Computed values

Q: What does r2SCAN give for Cd substituting for Pd (7-fold site) in Sr3PtPd8 (space group C2/m) (1 in 24)?
A: The density of states within about 0.4 eV of the Fermi level is 0.565 states/eV per atom.

Q: What does PBEsol give for Zn_Ni in MoNi2Cu (space group P4/mmm, no. 123) (1 in 16)?
A: The density of states within about 0.4 eV of the Fermi level is 0.749 states/eV per atom.

Task: estimate the HSE06 result for Pt substituting for Cu in Ti2Ta2Ru3Cu (space group R3m) (1 in 4).
Answer: density of states within about 0.4 eV of the Fermi level 0.390 states/eV per atom

Q: What does HSE06+D3(BJ) give for 1T-hafnium ditelluride (space group P-3m1, no. 164) (remark: doubtful)?
A: The density of states within about 0.4 eV of the Fermi level is 0.130 states/eV per atom.

Q: What does PBEsol give for Sn substituting for In in Ba3InO (space group R-3m) (1 in 7)?
A: The density of states within about 0.4 eV of the Fermi level is 0.723 states/eV per atom.

Task: estimate the PBEsol result for Cd_Cu (site 1 of 4) in Pt4PdCu7 (space group P-3m1, no. 164) (3.57% Cd).
Answer: density of states within about 0.4 eV of the Fermi level 0.412 states/eV per atom

Q: What does r2SCAN give for TiMnCoGa (space group F-43m) (remark: doubtful)?
A: The density of states within about 0.4 eV of the Fermi level is 0.750 states/eV per atom, the spin polarisation near the Fermi level is -34.72 % and the largest spin moment on one atom is 3.629 μB.

Q: What does BEEF-vdW give for Mo_Te^{0} (site 4 of 7) in TiMo3STe7 (space group Pm, no. 6) (24-atom cell)?
A: The density of states within about 0.4 eV of the Fermi level is 0.578 states/eV per atom.

Task: estimate the r2SCAN result for Pt substituting for Ni in ScTiNi2 (space group P4/mmm) (6.25% Pt).
Answer: density of states within about 0.4 eV of the Fermi level 0.845 states/eV per atom

Q: What does HSE06 give for a neutral Pd vacancy in SrZrPd2 (space group P4/mmm) (32-atom cell)?
A: The density of states within about 0.4 eV of the Fermi level is 0.516 states/eV per atom.

Q: What does SG4 give for Pd_Rh in Rh2CuSi (space group Fm-3m, no. 225) (1 in 16)?
A: The density of states within about 0.4 eV of the Fermi level is 0.408 states/eV per atom.

Task: estimate the vdW-DF2 result for Ag_Ge in Y5Ge3 (space group P63/mcm, no. 193) (1 in 12).
Answer: density of states within about 0.4 eV of the Fermi level 0.725 states/eV per atom